Computed values

LiYS2 (space group I41/amd), (001) surface, 11.0 Å film by r2SCAN -> surface formation energy 0.54 J/m2
Cu2Ni3Co(110) surface (space group P4mm), thickness t = 5.2 Å by PET-OMat-S (machine-learned potential) -> surface formation energy 2.21 J/m2
ZrHf3S2Se6 (space group P3m1), S-site P (site 1 of 2), substituted fraction x = 1/8 by r2SCAN+D3(BJ) -> energy of substitution 2.76 eV
LiH3N3C3O3Cl (space group R3m), Se substituting for Cl, 1 in 4 by r2SCAN+D3(BJ) (remark: doubtful: it relaxed to a cell whose proportions differ from the given one's by over 8%) -> calculated widest gap in the density of states around E_F 2.872 eV, calculated occupied-unoccupied gap 0.763 eV
Zn3Ag4 (space group P6/mmm) by PBEsol -> density of states within about 0.4 eV of the Fermi energy 0.321 states/eV per atom
Hf3Sc5N8 (space group R-3m) by r2SCAN -> density of states within about 0.4 eV of the Fermi energy 0.197 states/eV per atom
SnFrTe3 (space group P-1) by HSE06 -> calculated direct gap E_g,dir 1.661 eV, direction-averaged hole mass m_h (harmonic mean) 1.039 m_0
Mg2MnPd3 (space group P-3m1) by r2SCAN (remark: not the ground state) -> density of states within about 0.4 eV of the Fermi energy 0.400 states/eV per atom, spin polarization near the Fermi level -16.89 %, largest local magnetic moment (spin contribution) 4.139 Bohr magnetons
L10 AuCu (space group P4/mmm), V substituting for Cu, 1 in 16 by r2SCAN -> energy of substitution 0.25 eV
TlNaCl4 (space group I41/a) by PBEsol -> E_form -1.09 eV/atom
K2HOBr(100) surface (space group P21/m), thickness t = 12.6 Å by PBEsol -> CBM depth below vacuum 1.08 eV
SiC2N4 (space group Pn-3m), Si-site Pt, substituted fraction x = 1/8 by vdW-DF-C09 (remark: doubtful: it includes the strain energy of another functional's geometry) -> energy of substitution 8.81 eV
TiSc4O4Se4(100) surface (space group C2/m), thickness t = 13.1 Å by PBEsol -> calculated band gap 0.00 eV
Ir2LaB2N (space group I4/mmm), N-site S, substituted fraction x = 1/5 by LDA -> density of states within about 0.4 eV of the Fermi energy 0.171 states/eV per atom
Sn4SeTe3 (space group Cmmm), neutral vacancy on the Se sublattice, 32-atom cell, μ_i = μ_i(pure element) by SG4 -> energy of formation 2.24 eV
Fe8RuMo3 (space group P3m1), neutral vacancy on the Fe sublattice (site 2 of 4), 36-atom cell, μ_i = μ_i(pure element) by r2SCAN+rVV10 (remark: doubtful: it includes the strain energy of another functional's geometry) -> energy of formation 1.01 eV